DFT results

HSE06 on r²SCAN+rVV10 geometries predicts that a 5-layer stack of BN in Ab Bc Ab Bc Cb stacking (sites lettered from the bottom, anions in capitals) (remark: not checked against measurements) has a valence-band maximum (VBM) at K vs. vacuum above the slab of -6.509 eV, a fraction of the VBM state localized on layer 1 from the bottom of 97 %, a fraction of the VBM state localized on layer 2 from the bottom of 0.00 %, a fraction of the VBM state localized on layer 3 from the bottom of 3 %, a fraction of the VBM state localized on layer 4 from the bottom of 0.00 % and a fraction of the VBM state localized on layer 5 from the bottom of 0.00 %.